First-principles data

PBEsol+SOC run on MnWTa2 in P4/mmm, (110)-oriented surface, 4.4 Å film finished: surface energy = 3.00 J/m2
GGA-PBEsol run on CuAuZr in I4mm, (100)-oriented surface, 3.4 Å film finished: surface energy = 1.89 J/m2
SevenNet-l3i5 (machine-learned potential) run on ErSeO3Cl in Pnma, (010)-oriented surface, 10.4 Å film finished: surface energy = 0.34 J/m2
SG4 run on Sn2PdLa8 in C2/m, (001)-oriented surface, 19.3 Å film (remark: doubtful: it includes the strain energy of another functional's geometry) finished: surface energy = 0.97 J/m2
rev-vdW-DF2 run on AlNb4GeC2 in P-6m2, (11-20)-oriented surface, 4.7 Å film (remark: doubtful: it includes the strain energy of another functional's geometry) finished: surface energy = 2.58 J/m2
GGA-PBEsol run on SnPd8Pt2 in C2/m, (001)-oriented surface, 17.8 Å film finished: surface energy = 2.23 J/m2
PET-OMat-S (machine-learned potential) run on Mo4BSi in P4/mcc, (110) surface, 8.1 Å film finished: surface energy = 2.69 J/m2
r²SCAN run on Hf2In5 in P4/mbm, (100) surface, 15.3 Å film finished: surface energy = 1.28 J/m2